First-principles data

rhombohedral NaY2Al7C7 (sodium yttrium aluminum carbide) (R3m, no. 160); r²SCAN; formation energy per atom: -0.32 eV atom⁻¹
tetragonal SrYS2 (strontium yttrium sulfide) (P4/nmm, no. 129); r2SCAN+rVV10; formation energy per atom: -2.34 eV atom⁻¹
orthorhombic ZrTa2C3 (zirconium tantalum carbide) (Immm, no. 71); r²SCAN; formation energy per atom: -0.82 eV atom⁻¹
orthorhombic SrCu2TiS4 (strontium copper titanium sulfide) (Ama2, no. 40); r2SCAN+rVV10; formation energy per atom: -1.28 eV atom⁻¹